First-principles data

Ir3B2 (Fdd2, No. 43), dilute-limit In incorporation by r2SCAN meta-GGA -> heat of solution of In 0.26 eV, heat of solution of In at saturation 0.83 eV, change of volume by one atom of In 4.8 Å³
Ru5Rh (Cm, No. 8), dilute-limit In incorporation by r2SCAN meta-GGA -> heat of solution of In 0.60 eV, heat of solution of In at saturation 1.60 eV, change of volume by one atom of In 5.9 Å³
hexagonal YSi2, dilute-limit In incorporation by DFT (PBEsol) -> heat of solution of In 0.70 eV, heat of solution of In at saturation 0.70 eV, change of volume by one atom of In 12.4 Å³
FeB-type HfSi, dilute-limit In incorporation by r2SCAN meta-GGA -> heat of solution of In 1.11 eV, heat of solution of In at saturation 1.15 eV, change of volume by one atom of In 10.8 Å³